Computed values

* a shorted capacitor of wurtzite AlN (0001) between Ru(0001) electrodes, 8 cation planes thick, hcp Ru strained to fit the film, abrupt single-domain model, with 1/3 N added for each outermost cation at its top interface, polarized toward the top interface: RPBE on r²SCAN+rVV10 geometries (remark: not checked against measurements; includes any change in the interface's reconstruction) energy change on adding nitrogen to the stoichiometric interface from N₂ at 0 K, no correction applied -0.37 eV per N added
* a shorted capacitor of wurtzite Al0.67Sc0.33N (0001) between Ru(0001) electrodes, 8 cation planes thick, ordered alloy with zigzag chains of the rarer cation, hcp Ru strained to fit the film, abrupt single-domain model, with 1/3 N added for each outermost cation at its top interface, polarized toward the top interface: PBEsol with a finer k-mesh on r²SCAN+rVV10 geometries (remark: not checked against measurements; includes any change in the interface's reconstruction) energy change on adding nitrogen to the stoichiometric interface from N₂ at 0 K, no correction applied -1.14 eV per N added
* w-Al₀.₆₇Sc₀.₃₃N(0001) capacitor (Mo(110) electrodes, shorted, V = 0), 8 cation planes thick, ordered alloy with zigzag chains of the rarer cation, bcc Mo strained to fit the film, abrupt single-domain model, with 1/3 N added for each outermost cation at its top interface, polarized toward the top interface: PBEsol with a finer k-mesh on r²SCAN+rVV10 geometries (remark: not checked against measurements; includes any change in the interface's reconstruction) energy change on adding nitrogen to the stoichiometric interface from N₂ at 0 K, no correction applied -1.99 eV per N added
* MFM capacitor at V = 0 (film: Pca21 Hf₀.₅Zr₀.₅O₂ (001), both electrodes: RuO₂ (100) with O termination), 8 cation planes thick, ordered alloy, rutile RuO2 strained to fit the film, abrupt single-domain model, polarization counted from cubic fluorite, with 1/2 N added for each outermost cation at its top interface, polarized away from the top interface: RPBE on r²SCAN+rVV10 geometries (remark: not checked against measurements; an energy is sensitive to spin; the reference film became distorted at an interface; includes any change in the interface's reconstruction) energy change on adding nitrogen to the stoichiometric interface from N₂ at 0 K, no correction applied 2.68 eV per N added
* a shorted capacitor of polar (Pca21) Hf0.5Zr0.5O2 (001) between RuAl(110) electrodes, 8 cation planes thick, ordered alloy, CsCl-type RuAl strained to fit the film, abrupt single-domain model, polarization counted from cubic fluorite, with 1/2 N added for each outermost cation at its top interface, polarized away from the top interface: LDA on r²SCAN+rVV10 geometries (remark: not checked against measurements; includes any change in the interface's reconstruction) energy change on adding nitrogen to the stoichiometric interface from N₂ at 0 K, no correction applied -1.20 eV per N added